{"compound": "aqueous cleavage of the Si-O bond of SiF-O at a corner of the cage Si4O6, whose other corners bear H (a cluster model of SiO2) by water (helped by H3PO4)", "system": "microsolvated by 3 extra waters, 1 mol/L etchant, associative route", "method": "r²SCAN-D4/SMD//B3LYP-D4", "remark": "this method missed its lab check", "free energy of the pre-reaction complex with respect to the isolated reactants at 25 °C [kJ/mol]": 21.2, "Gibbs energy of activation Δ‡G for TS1 measured from the isolated reactants (formation of the Si-O bond, 25 °C) [kJ/mol]": 31.7, "G_rel of the 1st intermediate (adduct, T = 25 °C, referenced to separated reactants) [kJ/mol]": 19.3, "TS2 free energy vs. free reactants (2 H transfers, 25 °C) [kJ/mol]": 27.5, "ΔG(separated reactants → adduct Int2) at 25 °C [kJ/mol]": 19.0, "Gibbs free energy change from the isolated reactants to the third transition state (coupled Si-O cleavage and H transfer) at 25 °C [kJ/mol]": 17.4}
{"compound": "monoclinic hafnium(IV) oxide", "system": "S–Ti defect pair (S(O)–Ti(Hf)), charge -2, spin 1, on the O site with 3 Hf at a mean 2.08 Å, about C1 symmetry, nucleus: Ti with 6 O at 2.16 to 2.31 Å and 1 S at 2.33 Å, part of the defect and with the most spin", "method": "PBEsol on HSE06 geometries", "remark": "not checked against measurements", "e²qQ/h of ⁴⁷Ti [MHz]": -35.6}
{"compound": "hafnium zirconate (HfZrO4)", "space_group": "Pc, no. 7", "system": "Al–Ta defect pair (Al(Hf)–Ta(Hf)), ordered alloy, lowest-energy configuration for each charge state", "method": "HSE", "remark": "not checked against measurements", "V_rel (q = 0) [Å³]": -6.2, "strain derivative of the formation energy in charge state 0 under tensile biaxial strain in the (001) plane [meV/%]": 94, "∂E_form/∂ε for [100] uniaxial loading with free lateral relaxation, tensile strain positive, charge 0 [meV/%]": -17}
{"compound": "β-trisilicon tetranitride", "system": "H–H defect pair (H(i)–H(i)), μ_tot(q = -1) = 1 μB, μ_tot(q = -2) = 0 μB, q = -1 in a metastable atomic configuration", "method": "HSE", "remark": "one charge is never the lowest (negative U); the pair isn't bound at some charges", "configuration-coordinate difference ΔQ between the q = -1 and q = -2 equilibrium geometries [amu^½ Å]": 1.37, "max. atomic displacement, -1/-2 [angstrom]": 0.29}
{"compound": "GaP", "space_group": "F-43m", "system": "S on P's site at the P core of the 30° Shockley partial, Burgers vector 1/6⟨112⟩, line along ⟨110⟩, glide plane (111), core structure: glide set, with its core atoms paired along the line, one defect per 15.4 Å of line", "method": "HSE06 on r²SCAN geometries", "remark": "the same calculation in r2SCAN missed its lab check in Si; includes the potential of a charged line, which depends on the cell", "Eb to the dislocation (Eb > 0 attractive), EF at midgap, q_core = -1, q_bulk = +1 [eV]": 0.92, "segregation energy to the dislocation for charge state +1, sign chosen so that positive means attraction [eV]": -0.02}
{"compound": "clean GaAs(110) surface", "system": "C atom (in C4H10Ga; bonded to 2 H, C and Ga; one of 2 alike) of reacted GaEt3 (split into C4H10Ga (on As) and C2H5 (on Ga)), 0.74 nm⁻² coverage", "method": "r²SCAN on r²SCAN+rVV10 geometries", "remark": "other products may be lower", "ground-state QTAIM charge of C [e]": -0.33, "net Bader charge of the core-ionized carbon atom, core-hole charge included [e]": -1.15, "Bader electrons gained by the adsorbate upon core-hole creation (overestimates the charge transfer)": 0.31, "full span of initial-state C 1s XPS shifts within the set of like atoms (highest − lowest) [eV]": 0.30}
{"compound": "association complex formed by PtH3F3 and BH3 in the gas phase before they exchange ligands to yield PtH4F2 and BH2F", "system": "multiplicity = 3", "method": "ωB97M-V//ωB97X-D3(BJ)", "remark": "not checked against measurements; a species has a lower, rearranged form; strong spin-orbit coupling is left out", "relative enthalpy at 298 K (vs. separated reactants) [kJ/mol]": -251.9}
{"compound": "the reaction CHCHCCH(O)CH2CH2CCH* → CHCHCCH(O)CH2CH2CC* + H* on Rh(100)", "method": "optB88-vdW//rev-vdW-DF2", "remark": "the same calculation in rev-vdW-DF2 missed its lab check", "ETS − EIS, with the adsorbed reactant as initial state [eV]": 0.79}
{"compound": "the aqueous cleavage of the Ge-Ge bond of Ge(OH)3-GeH3 (a cluster model of germanium) by HF with H3O⁺", "system": "3 further explicit waters, etchant at 1 mol/L, its parts already together, associative path", "method": "ωB97M-V/C-PCM//B3LYP-D4", "remark": "this method missed its lab check; in ωB97M-V/SMD it lies below a neighboring minimum, so is no barrier from that side", "ΔG‡ for H transfer via TS3 measured from the separated reactants at 25 °C [kJ/mol]": 184.6}
{"compound": "zinc monoselenide (ZnSe)", "space_group": "F-43m, no. 216", "system": "Zn-site In in the core of the 30° Zn-core Shockley partial, Burgers vector 1/6⟨112⟩, line along ⟨110⟩, glide plane (111), core structure: glide set, unreconstructed, one defect per 16.0 Å of line", "method": "HSE06 on r²SCAN geometries", "remark": "the same calculation in r2SCAN missed its lab check in Si; includes the potential of a charged line, which depends on the cell", "segregation energy to the dislocation for charge state +1, sign chosen so that positive means attraction [eV]": -0.27}
{"compound": "a-InGaO (In:Ga = 1:5)", "system": "Ga atom (bonded to 4 O; 3.94 Å from the defect) at interstitial H (charge -1; as H on metal; nearest metals In at 1.7 Å, Ga at 2.3 Å, Ga at 2.7 Å, Ga at 2.9 Å and Ga at 3.0 Å)", "method": "r²SCAN", "remark": "not checked against measurements; a learned potential made the glass; usually not the lowest form at this charge; includes a lasting rearrangement of the glass; without the cell's charged background, about 0.2 eV higher per unit of positive charge; with the core hole its sign may differ", "Ga 1s XPS binding energy shift (initial-state approximation) referenced to the mean of all Ga sites in the defect-free film [eV]": -0.70, "initial-state ΔBE(Ga 1s) vs. the same atom without the defect [eV]": -0.41}
{"compound": "rock-salt SrO with 8 Ba for Sr in 16 formula units", "system": "one quasi-random cell, stress-free, space group P1, pseudocubic axes a ≤ b ≤ c", "method": "LDA", "remark": "not checked against measurements; the cell is polar, so this may be a frozen ferroelectric's response; includes local shifts around the defects", "ionic polarization calculated from formal charges [μC/cm2]": 1.1}
{"compound": "amorphous In-Ga-Zn oxide (In:Ga:Zn = 1:3:2)", "system": "Ga atom (neighbours O at 1.83, 1.84, 1.85 and 1.85 Å; nearest metal Zn at 2.90 Å; 2.33 Å from the defect) at an O vacancy (charge +2; the missing O was bonded to 1 In, 2 Ga and 1 Zn; nearest metals In at 2.0 Å, Ga at 2.3 Å, Zn at 2.4 Å, Ga at 2.4 Å and In at 2.7 Å)", "method": "r²SCAN ΔSCF", "remark": "not checked against measurements; a learned potential made the glass; includes a lasting rearrangement of the glass; without the cell's charged background, about 0.2 eV higher per unit of positive charge", "core-electron binding energy shift ΔCEBE of Ga 2p from the Ga mean in the defect-free film [eV]": 0.18}
{"compound": "clean (110) surface of tungsten", "system": "band of the rock of CH3 bonded to Si (mixed with the rock of CH3 bonded to Si and W; the higher in wavenumber of 2 such; one mode per cell) at the reacting site after the step SiMe3(NMe2) → SiMe3* + NMe2*, supercell cross-section 1.1 nm²", "method": "GGA-PBEsol", "remark": "not checked against measurements; the product may have lower forms", "IR band intensity per simulation cell (electric field along the surface normal) [km/mol]": 0.0}
{"compound": "the gas-phase reaction Mo(cyclo[CH2CHCHCHCHCHCH])(CO)2 + Si(OH)(NH2)3 → MoH(cyclo[CH2CHCHCHCHCHCH])(OSi(NH2)3)(CO)2", "system": "second reactant: a molecular model of a silanol on nitride; surface modeled: silicon nitride", "method": "ωB97M-V//ωB97X-D3(BJ)", "remark": "not checked against measurements", "enthalpy of activation at 298 K (singlet pathway, from separated reactants) [kJ/mol]": 7.0}
{"compound": "formation of Al(SiHClCH3)(CH3)Cl from Al(CH3)2Cl and SiHCl via gas-phase insertion", "method": "ωB97M-V//ωB97X-D3(BJ)", "ΔH_rxn at 298 K [kJ/mol]": -175.1, "ΔrG(100 °C, 1 bar) [kJ/mol]": -115.2, "ΔrG(200 °C, 1 bar) [kJ/mol]": -98.6, "ΔrG(300 °C, 1 bar) [kJ/mol]": -82.1, "ΔrG(400 °C, 1 bar) [kJ/mol]": -65.6}
{"compound": "N2H4* → 2 NH2* on F-precovered Ir(111) (7.8 F/nm²)", "system": "cell cross-section 1.03 nm^2", "method": "r²SCAN+rVV10//rev-vdW-DF2", "remark": "the same calculation in rev-vdW-DF2 missed its lab check on clean surfaces' barriers", "ETS − EIS, with the adsorbed reactant as initial state [eV]": 0.92, "reverse reaction barrier with respect to separately adsorbed products [eV]": 1.02, "TS energy shift, covered minus clean surface, gas-referenced [eV]": -1.74}
{"compound": "gaseous Ti(NMe2)", "system": "name: (dimethylamido)titanium", "method": "binary-encounter-Bethe (BEB) theory on G0W0 levels//ωB97X-D3(BJ)", "remark": "not checked against measurements; a ground state's spin is unsure", "total EI cross section (50 eV) [Å²]": 14.1, "total EI cross section (70 eV) [Å²]": 14.5, "total EI cross section (100 eV) [Å²]": 13.9, "total EI cross section (200 eV) [Å²]": 10.9, "total EI cross section (500 eV) [Å²]": 6.40, "total EI cross section (1000 eV) [Å²]": 3.88}
{"compound": "GaN(10-10), with one F on each top Ga and one H on each top N", "system": "etch step *GaF + HCl(g) → *GaF-Cl + H (on 1 N) (HCl splitting its H-Cl bond), 0.99 nm² cell", "method": "transition-state theory on RPBE//r²SCAN+rVV10", "remark": "not checked against measurements", "log10(r/s⁻¹) for barrier crossing per vacant site from the gas at 1 Torr and 25 °C": -45.8, "log10(r/s⁻¹) for barrier crossing per vacant site from the gas at 1 Torr and 250 °C": -25.1, "log10(r/s⁻¹) for barrier crossing per vacant site from the gas at 1 Torr and 600 °C": -14.0}
{"compound": "amorphous In-Ga-Zn oxide (In:Ga:Zn = 2:1:3)", "system": "O atom (neighbours Zn at 1.94 Å (which has 5 O), Zn at 1.94 Å (4 O), In at 2.15 Å (6 O), In at 2.28 Å (5 O)), defect-free, quenched sample 4, 1 eV broadening, energy scale calibrated to ZnO's measured peak", "method": "r²SCAN with a full core hole", "remark": "not checked against measurements; a learned potential made the glass", "O K-edge absorption intensity at the top of peak 1 of 2 (as a cross section) [Mb]": 0.79, "O K-edge absorption cross section at the 2nd of 2 peaks [Mb]": 0.93}
{"compound": "interstitial H near the interface of SiO2 on relaxed Si0.25Ge0.75(001)", "system": "depth 1.8 Å in Si0.25Ge0.75 from interface 2, 1 Ge + 1 Si neighbours for q = +1, 1 Si for q = -1", "method": "HISS", "remark": "one site in one model; the same calculation in HSE06 missed its lab check", "+1/-1 trap level above the Si0.25Ge0.75 valence band edge [eV]": 0.38}
{"compound": "reaction of Hf(NH2)Cl3 with NH3 to form Hf(NH2)2Cl2 and HCl in the gas phase", "method": "transition-state theory with Eckart tunneling on ωB97M-V//ωB97X-D3(BJ)", "remark": "this method missed its lab check on rates", "log₁₀[k∞(100 °C)/(cm³ molec⁻¹ s⁻¹)]": -24.5, "log₁₀[k∞(200 °C)/(cm³ molec⁻¹ s⁻¹)]": -22.1, "log₁₀[k∞(300 °C)/(cm³ molec⁻¹ s⁻¹)]": -20.5, "log₁₀[k∞(400 °C)/(cm³ molec⁻¹ s⁻¹)]": -19.4}
{"compound": "pristine NiAl(110)", "system": "ordered monolayer of the thiol C6H6S (R-SH → RS* + ½ H2, R = phenyl), Γ = 4.33 molecules nm⁻², 2/cell", "method": "optB88-vdW on rev-vdW-DF2 geometries", "remark": "not checked against measurements", "average reaction energy per adsorbate (uncoated surface and gas as reference, negative = favourable) [eV]": -1.46}
{"compound": "gas-phase dissociative electron attachment e⁻ + As(NH2)(OtBu)2 → As(OtBu)2 + NH2⁻", "method": "r²SCAN-D4//ωB97X-D3(BJ)", "remark": "not checked against measurements", "thermochemical threshold at 0 K [eV]": 2.37}
{"compound": "clean InN (10-10)", "system": "reaction NH2N(CH3)2(g) → NH2* + N(CH3)2* (dissociative adsorption; NH2 goes to the In atom and N(CH3)2 to the N atom) at two bonded surface atoms (bare In and bare N), periodic surface cell, 1.61 nm²", "method": "r²SCAN+rVV10", "remark": "a carrier lies partly on the slab's underside", "d_N-In (new bond, final state) [angstrom]": 2.23, "r(N-N), bond formed, in the product geometry [angstrom]": 1.45}
{"compound": "amorphous In-Zn oxide (In:Zn = 1:1)", "system": "O atom (neighbours In at 2.11 Å (which has 5 O), In at 2.12 Å (6 O), In at 2.15 Å (4 O); 2.46 Å from the defect) at interstitial H (charge -1; as H on metal; nearest metals In at 1.9 Å, In at 2.0 Å, In at 2.6 Å, In at 3.2 Å and In at 3.5 Å)", "method": "HSE06 ΔSCF on r²SCAN geometries", "remark": "not checked against measurements; a learned potential made the glass; usually not the lowest form at this charge; without the cell's charged background, about 0.2 eV higher per unit of positive charge", "core-electron binding energy shift ΔCEBE of O 1s from the O mean in the defect-free film [eV]": -0.42}
{"compound": "carborundum (SiC)", "space_group": "F-43m, no. 216", "system": "Ta_Si at the C core of the 90° Shockley partial dislocation, Burgers vector 1/6⟨112⟩, line along ⟨110⟩, glide plane (111), core structure: glide set, with the double-period reconstruction, one defect per 12.3 Å of line", "method": "r²SCAN", "remark": "this method missed its lab check in Si", "segregation energy to the dislocation with EF at VBM + 0.52 eV, sign chosen so that positive means attraction [eV]": 0.94, "segregation energy to the dislocation with EF at VBM + 1.72 eV, sign chosen so that positive means attraction [eV]": 2.16}
{"compound": "ruthenium monoaluminide (RuAl)", "space_group": "Pm-3m, no. 221", "system": "vacancy-assisted Cd migration, substitutional on the Al site, paired with V_Al", "method": "r²SCAN", "remark": "not checked against measurements; a structure wasn't relaxed in its final electronic state; the vacancy wasn't relaxed in its final electronic state; in the lowest pair an atom of Ru has filled the Al vacancy and left its own site empty", "Eb(solute–vacancy), with Eb > 0 for attraction [eV]": 0.57}
{"compound": "ZrF4(-111) in the β phase", "system": "ligand transfer F* + AlCl(CH3)2 → Cl* + AlF(CH3)2, which hands Cl to a top Zr atom (originally bonded to 6 F), 1.80 nm^2 surface supercell", "method": "ωB97M-V//r²SCAN+rVV10", "remark": "r2SCAN+rVV10 missed its lab check on barriers; a barrierless path may exist; a higher saddle may lie on the way; a lower path may exist", "activation barrier relative to the adsorbed state [eV]": 0.74, "transition state energy with respect to the separated reactants [eV]": -0.59, "reverse barrier height referenced to the adsorbed products [eV]": 0.80, "Ea,overall (largest rise from any state to a later one, incl. desorption) [eV]": 1.48}
{"compound": "a-InZnO (In:Zn = 5:1)", "system": "O atom (neighbours In at 2.06 Å (which has 5 O), Zn at 2.10 Å (4 O), Zn at 2.15 Å (5 O), In at 2.29 Å (5 O); 2.8 Å from the defect) at an O vacancy (charge +2; the missing O was bonded to 2 In and 1 Zn; nearest metals Zn at 2.3 Å, In at 2.5 Å, In at 2.9 Å, Zn at 3.2 Å and In at 3.2 Å)", "method": "LAK ΔSCF on r²SCAN geometries", "remark": "not checked against measurements; a learned potential made the glass; without the cell's charged background, about 0.2 eV higher per unit of positive charge", "core-electron binding energy shift ΔCEBE of O 1s from the O mean in the defect-free film [eV]": 0.23}
{"compound": "P-substituted anatase TiO2 with 4 of the Ti atoms replaced and 1 removed in every 12 formula units", "system": "lowest-energy configuration found, zero stress", "method": "LDA", "remark": "the same calculation in r2SCAN+rVV10 missed its lab check; the rutile cell is partly reconstructed; the anatase cell is partly reconstructed; these methods wrongly put other TiO2 phases below rutile", "ΔE vs. rutile [meV per formula unit]": 89.6}
{"compound": "lattice diffusion of Hf in Cu", "method": "GGA-PBEsol", "remark": "the same calculation in r2SCAN missed its lab check", "total activation energy for diffusion [eV]": 1.75}